SiClF2* → SiClF* + F* on Si/Ti-terminated Ti5Si3(0001)
functional: harmonic transition-state theory on RPBE//rev-vdW-DF2
remark: the program warned about an electronic state; no saddle was found on the path
log10 of the forward rate constant in s⁻¹ at 200 °C: 8.5
log10 of the forward rate constant in s⁻¹ at 300 °C: 9.5
log10 of the forward rate constant in s⁻¹ at 400 °C: 10.2
log10 of the reverse reaction rate per site in s⁻¹ at unit coverages and 300 °C: 3.6

α-cristobalite SiO2(101) at a single-silanol coverage of 4.9 groups/nm², etch step (*NH)SiF2(CH3) + HCl(g) → *NH2 + SiClF2(CH3)(g) (HCl breaking the last Si-N back bond), supercell cross-section 1.63 nm²
functional: rev-vdW-DF2//r2SCAN+rVV10
remark: r2SCAN+rVV10 missed its lab check on barriers; a higher saddle may lie on the way; the saddle covers only a later part of the step
E(TS) − E(adsorbed reactants): 0.38 eV
saddle-point energy relative to the separated-reactant asymptote: 0.08 eV
overall activation energy (maximum energy rise from any state to any later state, desorption included): 0.44 eV